Calculated properties

Calculations on V_As near the interface of coherently strained Al$_{0.25}$Ga$_{0.75}$As on GaAs(001) (7.8 Å into the Al0.25Ga0.75As from interface 2, at a site bonded to 1 Al + 3 Ga) with HSE (remark: one site in one model; one charge is only metastable; this method missed its lab check) yield a +2/+1 trap level above the Al$_{0.25}$Ga$_{0.75}$As valence band edge of -0.17 eV and an energy from the +2/+1 defect transition level up to the Al$_{0.25}$Ga$_{0.75}$As CBM of 1.74 eV.